Compound & Space group & Case & Functional & Remark & Mean outward shift of the defect site's first shell of neighbours [Å] & Largest shift of a host atom [Å] \\
\hline
GaAlNAs & #156 & neutral Al-on-Ga antisite, cell size N_atoms = 36 & DFT (r2SCAN) & - & -0.079 & 0.081 \\
BaSrNiAsO6 & #216 & neutral Ba-site vacancy, cell size N_atoms = 40 & DFT (PBEsol) & - & 0.050 & 0.103 \\
TiNb3C2N2 & #187 & neutral C-site vacancy, cell size N_atoms = 32 & DFT (PBE) & - & 0.034 & 0.084 \\
Na3H6VO7 & R3 & neutral Na vacancy, 34-atom cell & DFT (PBE) & - & 0.138 & 0.398 \\
Bi4SeS & #164 & neutral Bi-site vacancy (next to 3 Bi and 3 S), cell size N_atoms = 36 & PBE+D3(BJ) & - & -0.204 & 0.396 \\
NaSrIn3P4 & P-43m & neutral In-on-Sr antisite, 36-atom cell & DFT (PBE) & - & -0.255 & 0.255 \\
Ca2NI & R-3m & neutral I vacancy, 28-atom cell & DFT (PBEsol) & - & -0.023 & 0.059 \\
Ta2NbN3 & P-6 & neutral Nb vacancy, 36-atom cell & DFT (PBEsol) & - & 0.056 & 0.090 \\
GeSb2Se2Te2 & #166 & neutral Ge-on-Se antisite, cell size N_atoms = 28 & DFT (r2SCAN) & doubtful: the cells may differ in a second way, such as a distortion that only some of them made, so their differences needn't come from the stated change & -0.107 & 0.252 \\
LiCuIn2Se4 & #82 & neutral Se-site vacancy, cell size N_atoms = 32 & DFT (PBE) & - & 0.055 & 0.689 \\
YSc2In3N6 & #156 & neutral Sc-site vacancy (site 1 of 2), cell size N_atoms = 36 & DFT (PBEsol) & - & 0.166 & 0.175 \\
lautite (CuAsS) & #62 & neutral Cu-on-As antisite, cell size N_atoms = 24 & DFT (r2SCAN) & - & 0.029 & 0.204 \\